DFT results

r2SCAN meta-GGA run on E-phase TiNiSi finished: density = 5.75 g/cm³, energy above competing phases = -81 meV/atom, cohesive energy = 5.54 eV/atom, states at Fermi level = 0.12 per eV per atom
r2SCAN+rVV10 run on Rb2Pb(SeO3)2 (space group R-3m) finished: density = 5.15 g/cm³, energy above competing phases = -2 meV/atom, cohesive energy = 3.89 eV/atom
r2SCAN meta-GGA run on NaLaNb2O7 (space group I-4m2) finished: density = 4.73 g/cm³, energy above competing phases = 53 meV/atom, cohesive energy = 6.49 eV/atom
r2SCAN meta-GGA run on Mn5Ir (space group Cmmm) finished: density = 9.20 g/cm³, energy above competing phases = 12 meV/atom, cohesive energy = 4.11 eV/atom, states at Fermi level = 0.40 per eV per atom
r2SCAN+rVV10 run on antiperovskite Sr3PN (space group Pm-3m, no. 221) finished: density = 4.02 g/cm³, energy above competing phases = 61 meV/atom, cohesive energy = 3.86 eV/atom
r2SCAN+U+rVV10 run on NiO(OH) (space group Cm) finished: density = 4.71 g/cm³, energy above competing phases = 47 meV/atom; vs expt.: NiO(OH) (β): density 4.62 g/cm³ (powder, X-ray diffraction)
r2SCAN meta-GGA run on Ce2 Ru2 Sn1 (space group Cmmm, no. 65) finished: density = 9.07 g/cm³, energy above competing phases = 64 meV/atom, cohesive energy = 5.32 eV/atom, states at Fermi level = 0.70 per eV per atom
r2SCAN meta-GGA run on Mn2 Nd1 O7 Sr2 (space group I4/mmm, no. 139) finished: density = 6.10 g/cm³, energy above competing phases = -1 meV/atom, states at Fermi level = 0.08 per eV per atom